First-principles data

Compound & Case & Functional & Remark & Result \\
\hline
surface reaction AlH$_{2}$(ads) + NiCl$_{2}$(ads) → AlH$_{2}$Cl(ads) + NiCl(ads) on Al/Ni-terminated NiAl(110) & - & harmonic transition-state theory on optB88-vdW//rev-vdW-DF2 & the same calculation in rev-vdW-DF2 missed its lab check on barriers; the saddle is only one stage's, and another may be higher; DFT didn't follow the whole path & log₁₀(k$_{1}$/s⁻¹), forward step, per site with θ = 1 for each adsorbed reactant, T = 200 °C 10.9; log₁₀(k$_{1}$/s⁻¹), forward step, per site with θ = 1 for each adsorbed reactant, T = 300 °C 11.2; log₁₀(k$_{1}$/s⁻¹), forward step, per site with θ = 1 for each adsorbed reactant, T = 400 °C 11.4; log₁₀(k_−1/s⁻¹), reverse step, per site with θ = 1 for each reacting adsorbate, T = 300 °C 8.5 \\
the reaction cyclo[CCCH2CH2CHCHCH2CH2]* → cyclo[CCCH2CH2CHCHCH2CH]* + H* on Ru(0001) & - & harmonic transition-state theory on optB88-vdW//rev-vdW-DF2 & the same calculation in rev-vdW-DF2 missed its lab check on barriers & log₁₀ of the forward rate constant k$_{f}$ (s⁻¹) at 200 °C 9.6; log₁₀ of the forward rate constant k$_{f}$ (s⁻¹) at 300 °C 10.2; log₁₀ of the forward rate constant k$_{f}$ (s⁻¹) at 400 °C 10.7; log₁₀(k_−1/s⁻¹), reverse step, per site with θ = 1 for each reacting adsorbate, T = 300 °C 7.4 \\
Al(CH$_{3}$)$_{3}$I* → Al(CH$_{3}$)$_{2}$I* + CH$_{3}$* on Al-terminated Al$_{3}$Ta(110) & - & harmonic transition-state theory on optB88-vdW//rev-vdW-DF2 & the same calculation in rev-vdW-DF2 missed its lab check on barriers; only an estimate, as no saddle converged & log₁₀ of the forward rate constant k$_{f}$ (s⁻¹) at 200 °C 7.8; log₁₀ of the forward rate constant k$_{f}$ (s⁻¹) at 300 °C 8.7; log₁₀ of the forward rate constant k$_{f}$ (s⁻¹) at 400 °C 9.3; log₁₀(k_−1/s⁻¹), reverse step, per site with θ = 1 for each reacting adsorbate, T = 300 °C 4.9 \\
decomposition of adsorbed BC to B and C adatoms on the Al-terminated (100) face of RuAl & - & harmonic transition-state theory on RPBE//rev-vdW-DF2 & - & log₁₀ of the forward rate constant k$_{f}$ (s⁻¹) at 200 °C -7.6; log₁₀ of the forward rate constant k$_{f}$ (s⁻¹) at 300 °C -4.0; log₁₀ of the forward rate constant k$_{f}$ (s⁻¹) at 400 °C -1.5; log₁₀(k_−1/s⁻¹), reverse step, per site with θ = 1 for each reacting adsorbate, T = 300 °C 6.8 \\
reaction AlH(Me-amd)* → Al(Me-amd)* + H* on Al/Ir-terminated IrAl(110) & Me-amd: N,N'-dimethylacetamidinate & harmonic transition-state theory on rev-vdW-DF2 & this method missed its lab check on barriers; a bond is so stretched that an adsorbate may be little more than its pieces & log₁₀ of the forward rate constant k$_{f}$ (s⁻¹) at 200 °C 11.7; log₁₀ of the forward rate constant k$_{f}$ (s⁻¹) at 300 °C 12.0; log₁₀ of the forward rate constant k$_{f}$ (s⁻¹) at 400 °C 12.2 \\
the reaction Rh(cod)(Cp)* → Rh(cyclo[CCHCHCHCH])(cod)* + H* on Rh(111) precovered with 5.1 O per nm² & 1.57 nm² cell, cod: 1,5-cyclooctadiene & harmonic transition-state theory on optB88-vdW//rev-vdW-DF2 & the same calculation in rev-vdW-DF2 missed its lab check on clean surfaces' barriers; the barrier may be too high, as the path starts above the reactants' lowest state; may be too fast, as any rise to the separated fragments isn't counted & log₁₀ of the forward rate constant k$_{f}$ (s⁻¹) at 200 °C 8.2; log₁₀ of the forward rate constant k$_{f}$ (s⁻¹) at 300 °C 9.1; log₁₀ of the forward rate constant k$_{f}$ (s⁻¹) at 400 °C 9.7 \\
dissociation of adsorbed SiH$_{3}$SiH$_{2}$SiH$_{2}$ into adsorbed SiH$_{3}$SiH$_{2}$ and SiH$_{2}$ on Si-terminated ZrSi$_{2}$(021) (lattice parameters c < a < b) & - & harmonic transition-state theory on RPBE//rev-vdW-DF2 & - & log₁₀ of the forward rate constant k$_{f}$ (s⁻¹) at 200 °C 6.8; log₁₀ of the forward rate constant k$_{f}$ (s⁻¹) at 300 °C 7.8; log₁₀ of the forward rate constant k$_{f}$ (s⁻¹) at 400 °C 8.6; log₁₀(k_−1/s⁻¹), reverse step, per site with θ = 1 for each reacting adsorbate, T = 300 °C 4.3 \\
the reaction Zn(C2H5)(dmap)* → Zn(dmap)* + C2H5* on Cu(111) & dmap: 1-dimethylamino-2-propoxide & harmonic transition-state theory on r²SCAN+rVV10//rev-vdW-DF2 & the same calculation in rev-vdW-DF2 missed its lab check on barriers & log₁₀ of the forward rate constant k$_{f}$ (s⁻¹) at 200 °C 9.5; log₁₀ of the forward rate constant k$_{f}$ (s⁻¹) at 300 °C 9.9; log₁₀ of the forward rate constant k$_{f}$ (s⁻¹) at 400 °C 10.2; log₁₀(k_−1/s⁻¹), reverse step, per site with θ = 1 for each reacting adsorbate, T = 300 °C 9.3; log10 of the reactive sticking coefficient at 300 °C 0.0 \\